Task: estimate the AM05+U result for PbZn3S4 (lead zinc sulfide) in P-43m, cubic.
Answer: hole mass (harmonic mean over directions) 0.792 m_e

Q: What does DFT-HSE06 give for Al2AsSb in R3m (+1% uniaxial strain along [11-20])?
A: The theoretical smallest direct gap is 1.071 eV.

Q: What does DFT-PBEsol give for Mg2CdHgSe4 (magnesium cadmium mercury selenide) in Pm, monoclinic (on the lattice of Mg2CdHgTe4)?
A: The lowest optical phonon at the zone centre (negative if imaginary) is 32.07 cm⁻¹.

Q: What does DFT-r2SCAN give for La2PtZnN in P4/mmm?
A: The formation energy is -0.91 eV/atom.

Q: What does DFT-HSE06 give for InGeCrF6 in P3 (+1.5% uniaxial strain along [11-20])?
A: The largest spin moment on one atom is 2.577 μB.

Q: What does DFT (LDA) give for IrPt4 intermetallic in I4/m, tetragonal?
A: The density of states within about 0.4 eV of the Fermi level is 1.421 states/eV per atom.

Q: What does DFT-PBEsol give for SrAg2SiS3Se in P1, triclinic?
A: The theoretical band gap is 0.46 eV.

Q: What does SevenNet-0 (machine-learned potential) give for La4P3Se in I4/mmm, tetragonal?
A: The lowest optical phonon at the zone centre (negative if imaginary) is 66.94 cm⁻¹.

Task: estimate the PBEsol on HSE06 bands + SOC result for CdZnSeTe in R3m, rhombohedral.
Answer: electron mobility at 300 K (mean over directions) 894.9 cm²/(V s), electron mobility at 300 K (in the basal plane) 870.0 cm²/(V s), electron mobility at 300 K (along c) 944.8 cm²/(V s), electron mobility at 300 K (in the strained plane, on average) 907.4 cm²/(V s), electron mobility at 300 K (normal to the strained plane) 870.0 cm²/(V s) and hole mobility at 300 K (mean over directions) 135.9 cm²/(V s)

Q: What does DFT-HSE06 give for MgZrNi2 intermetallic in Fm-3m, cubic (+0.75% shear strain between [001] and [110])?
A: The theoretical band gap is 0.00 eV.

Task: estimate the DFT-r2SCAN result for CsCoS2 (cesium cobalt sulfide) in Immm, orthorhombic.
Answer: volume 29.4 Å³/atom

Task: estimate the DFT-PBEsol result for TaMoAs2 (tantalum molybdenum arsenide) in Imm2, orthorhombic (-2% biaxial strain in the (100) plane).
Answer: density of states within about 0.2 eV of the Fermi level 0.363 states/eV per atom, mean Fermi velocity 4.753 10⁵ m/s, Drude plasma energy (mean over directions) 3.800 eV, resistivity times mean free path, ρλ (mean over directions) 17.63 10⁻¹⁶ Ω m², energy relative to the unstrained cell 12.42 meV/atom and mean in-plane stress, positive in tension -6.028 GPa